{"compound": "SiO2 (amorphous, Si-CH3 coverage 4.1 nm⁻²)", "system": "surface Si atom (bonded to 4 O, and to C of the adsorbate; 3.3 Å below the adsorbate-free surface's top heavy atom) beside intact adsorbed 1,3-dimethylimidazol-2-ylidene, θ = 0.69 nm⁻²", "method": "r2SCAN+rVV10", "remark": "one small patch, and a learned potential made the glass", "minimum Si–O bond length [Å]": 1.67, "d_max(Si–O) [Å]": 1.72, "bond length between surface Si and adsorbate C [Å]": 2.02}